DD-r²SCAN + one-dimensional multiphonon theory with HSE06 coupling gives the H–vacancy complex (H_i–V_Ga) in beta-gallium sesquioxide (Ga site with 4 O ligands, mean bond length 1.84 Å, net spin moment 2 μB when the charge is +2 and 1 μB when it is +1) (remark: the same atoms are lower as another defect; the carrier changes its orbital on the way; one vibration describes it poorly; from an extrapolated curve; other routes probably dominate; such values missed their lab check badly, and real capture can be far faster) a direct multiphonon capture cross-section at 300 K (electron capture at charge +2) of 1.2e-17 cm².

HSE06 + one-dimensional multiphonon theory predicts that the La–C complex (La_Hf–C_O) in monoclinic hafnium(IV) oxide [#14] (O site with 3 Hf ligands, mean bond length 2.08 Å, net spin moment 2 μB when the charge is +1 and 1 μB when it is 0, metastable geometry at charge 0) (remark: it has rearranged away from the named sites; one charge is never the lowest (negative U); other routes probably dominate; such values missed their lab check badly, and real capture can be far faster) has a direct multiphonon capture cross-section at 300 K (electron capture at charge +1) of 7.1e-24 cm², a direct multiphonon capture cross-section at 150 K (electron capture at charge +1) of 1.5e-24 cm², a direct multiphonon capture cross-section at 450 K (electron capture at charge +1) of 4.7e-23 cm², a direct multiphonon capture coefficient at 300 K (electron capture at charge +1) of 6.7e-17 cm³/s and an activation energy of the capture cross-section near 300 K (electron capture at charge +1) of 0.10 eV.